* bare NiAl(110), surface Al atom (bonded to 6 Ni and 2 Al, and to N of the adsorbate; 0.3 Å above the adsorbate-free surface's top heavy atom; one of 2 alike) beside intact adsorbed Al(NMe2)3, coverage 1.08 per nm²: r2SCAN+rVV10 shortest Al–Ni bond 2.53 Å, longest Al-Ni bond distance 2.81 Å, shortest Al-Al bond distance 2.89 Å, largest bonded Al–Al distance 2.90 Å, substrate–adsorbate bond distance d(Al–N) 2.04 Å